Simulation summary

Q: What does HSE06+D3(BJ) give for ZrTiSnS6 [P3m1]?
A: The calculated largest eigenvalue gap in the neighborhood of the Fermi level is 1.242 eV and the calculated energy separation between the highest filled and lowest empty states is 1.242 eV.

Task: estimate the WC result for NaAlSnPbO6 [R3] (remark: doubtful: it includes the strain energy of another functional's geometry).
Answer: ΔHf -1.81 eV atom⁻¹

Task: estimate the DFT (PBEsol) result for the (100) surface of Mg5Sc3 [I4/mmm] (12.6 Å film).
Answer: mean density of states in a window of roughly ±0.2 eV centred on EF 1.144 states/eV per atom

Q: What does r2SCAN meta-GGA give for S-site P (site 2 of 3) in MgHf4S8 [C2/m] (1/16 substitution)?
A: The unit-cell parameter a is 12.49 Å, the b lattice parameter is 7.235 Å, the c-axis length is 8.731 Å, the mean dopant-site bond length (CN = 3) is 2.499 Å and the lattice volume change on a per-atom basis is 0.649 %.

Task: estimate the HLE16 result for Te-site Sb (next to 3 Na, 1 Sr and 2 Th) in Na2SrThTe4 [P2/m] (1/16 substitution) (remark: doubtful).
Answer: calculated largest eigenvalue gap in the neighborhood of the Fermi level 0.875 eV

Task: estimate the r2SCAN+D3(BJ)-ATM result for Sc2TiB6 (10-10) [P6/mmm] (13.9-Å-thick slab).
Answer: WF 3.59 eV

Q: What does HSE06+D3(BJ) give for S-site As in V2CS2 [R-3m] (1/14 substitution)?
A: The mean density of states in a window of roughly ±0.4 eV centred on EF is 0.245 states/eV per atom.

Q: What does r2SCAN meta-GGA give for BaIrAlO6 (11-20) [P312] (7.6-Å-thick slab)?
A: The average nearest-neighbor distance is 1.884 Å, the slab thickness between the outermost nuclei is 8.011 Å and the minimum distance between any two atoms is 1.687 Å.

Task: estimate the PBEsol+SOC result for In-site Ni (site 2 of 2) in γ-indium monoselenide (1/14 substitution) (remark: doubtful).
Answer: net μ_spin per cell 0.989 Bohr magnetons

Q: What does BEEF-vdW give for Ni-site Pt in NiZrGeAs [P4/nmm] (1/8 substitution)?
A: The mean density of states in a window of roughly ±0.4 eV centred on EF is 0.592 states/eV per atom, the DOS spin polarization near EF is -10.65 % and the maximum local spin moment is 0.241 Bohr magnetons.

Q: What does SCAN+rVV10 give for the (110) surface of CaNbRh2 [P4/mmm] (11.1 Å film)?
A: The mean density of states in a window of roughly ±0.2 eV centred on EF is 0.691 states/eV per atom.

Q: What does DFT (PBEsol) give for the (100) surface of RbKCaH4 [I4mm] (6.6 Å film)?
A: The E_vac − E_CBM is 0.95 eV.

Q: What does HISS give for Pt3Al (311) [Pm-3m] (7.0-Å-thick slab)?
A: The calculated bandgap is 0.00 eV.

Q: What does HSE06 hybrid DFT give for P-site S (next to 3 Al and 1 In) in InAl3PAs3 [P3m1] (1/6 substitution)?
A: The calculated energy separation between the highest filled and lowest empty states is 0.000 eV.

Q: What does HISS give for the (100) surface of Fe4Ni5 [I4/mmm] (7.5 Å film)?
A: The calculated bandgap is 0.00 eV.

Q: What does HSE06 hybrid DFT give for Tl2SeBr6 (101) [I4/m] (17.7-Å-thick slab)?
A: The calculated Eg (direct) is 2.811 eV.